First-principles data

We ran HSE06 on ScY3S8 in P1 (remark: doubtful: it includes the strain energy of another functional's geometry) and found that its energy of mixing from YS2 and ScS2 in the C2/m structure is 10.25 meV/atom.